DFT results

HISS gives the (110) surface of Ga2GeBi (space group I-42d) (10.6 Å film) a density of states within about 0.2 eV of the Fermi energy of 0.280 states/eV per atom.
DFT-LDA predicts that ordered CdS₀.₅Se₀.₅ (space group I4₁/amd) has a density of states within about 0.2 eV of the Fermi energy of 0.293 states/eV per atom.
vdW-DF-C09 predicts that a (100) slab of NiIr (space group I4₁/amd) (3.6 Å thick layer) has a density of states within about 0.2 eV of the Fermi energy of 2.080 states/eV per atom.
r2SCAN+rVV10 gives a (100) slab of Al₂ZnPtCa (space group I4mm) (12.4 Å thick layer) a density of states within about 0.2 eV of the Fermi energy of 0.535 states/eV per atom.